First-principles data

[r2SCAN+rVV10] hydroxylated m-HfO₂(1̄11) with 2.3 terminal and 2.3 bridging OH groups per nm², reaction O-H* + HfI4 → O-HfI3* + HI (first ligand exchange), 1.31 nm² surface cell (remark: this method missed its lab check on barriers; a higher saddle may lie on the way; a lower path may exist; other bonds change too): energy barrier measured from the adsorbed state = 1.19 eV, overall reaction barrier, maximum energy rise from any state to a subsequent state, including product desorption = 1.35 eV
[ωB97M-V//r2SCAN+rVV10 with a CCSD(T) cluster correction] H-terminated Si(100)-(2×1), one H per dimer atom, etch step (*Si)2(*SiH)SiF + HF(g) + H2O(g) → (*Si)2SiF2 + *SiH2 + H2O(g) (HF breaking the Si-Si dimer bond, with H2O as the proton's relay), 1.18 nm² surface cell (remark: r2SCAN+rVV10 missed its lab check on barriers): energy barrier from the adsorbed state = 1.25 eV, apparent activation barrier relative to the separated reactants = 0.53 eV, activation energy of the reverse reaction, measured from the adsorbed products = 2.33 eV
[HSE06-D3(BJ)//r2SCAN+rVV10 with a ωB97M-V cluster correction] α-cristobalite SiO2(101) with 4.9 single silanols per nm², etch step (*O)3GeF + HF(g) + H2O(g) → (*O)2GeF2 + *OH + H2O(g) (HF breaking the Ge-O back bond, with H2O as the proton's relay; Ge in place of the reacting Si atom), 1.63 nm² cell (remark: r2SCAN+rVV10 missed its lab check on barriers; a barrierless path may exist; a higher saddle may lie on the way; a lower path may exist; the saddle covers only a later part of the step): activation energy E_a with respect to the adsorbed reactant state = 0.95 eV, transition state energy E_TS referenced to the free reactants = -0.31 eV
[rev-vdW-DF2//r2SCAN+rVV10] β-Si3N4(0001) with 6.0 NH2 and 6.0 NH per nm², reaction N-SiH(NMe2)2* + H → N-SiH(NMe2)* + HNMe2 (ligand's removal by a hydrogen atom; following N-H* + SiH(NMe2)3 → N-SiH(NMe2)2* + HNMe2; the grafted Si is bonded to one NH of the surface), 1.50 nm² cell (remark: not checked against measurements; the saddle covers only part of the step): energy barrier measured from the adsorbed state = 0.09 eV, relative energy of the transition state (zero = separated reactants) = -0.19 eV, reverse reaction barrier relative to the adsorbed product state = 0.18 eV, overall reaction barrier, maximum energy rise from any state to a subsequent state, including product desorption = 0.22 eV
[r2SCAN+rVV10] otherwise clean (2×1)-Si(001) with a lone Ga atom right below the active site, reaction H* + H* → H2(g) (recombinative desorption) at neighbouring atoms of two dimers in one row (Si-H and Si-H), 2.36 nm² surface cell (remark: this method missed its lab check on barriers; a bare dimer is flat rather than buckled in some state): activation energy E_a = 2.17 eV, reverse reaction barrier relative to the adsorbed product state = 0.09 eV
[RPBE//r2SCAN+rVV10] otherwise clean Si(001)-2×1, with its top two layers of Ge, reaction Cl* + H* → HCl(g) (recombinative desorption) at the two atoms of one dimer (Ge-Cl and Ge-H), 2.36 nm² surface cell (remark: r2SCAN+rVV10 missed its lab check on barriers): activation energy E_a = 1.44 eV, reverse reaction barrier relative to the adsorbed product state = 0.17 eV, overall reaction barrier, maximum energy rise from any state to a subsequent state, including product desorption = 1.44 eV
[r2SCAN+rVV10] vitreous Al₂O₃, reaction Al-O + H2S → Al-SH + H-O of one molecule with one Al-O bond, for one representative 1.75 Å Al–O bond, attacked Al coordinated by 4 O, leaving O by 3 Al, at 123° and 132° to the breaking bond (remark: barely checked against measurements; a learned potential made the glass; other bonds change too; probably about 0.2 eV too low, to judge by coupled cluster on molecules; the search is unsure in glasses with a metal; includes the molecule's move from another atom, where it may react more easily; the attacked bond doesn't fully break): activation energy relative to the molecule's lowest-energy state next to the bond = 1.91 eV
[rev-vdW-DF2//r2SCAN+rVV10] clean Cu(111) surface, reaction C6H9* + H2 → hexyne + H* at a full inhibitor layer of 3-hexyne (bound by hexyne → C6H9* + ½ H2; 2.7 per nm²), 1.48 nm² supercell (remark: r2SCAN+rVV10 missed its lab check on layers' densities and losses; a higher saddle may lie on the way): reaction barrier from the adsorbed state = 0.78 eV, ΔE_TS (vs. separated reactants) = 0.73 eV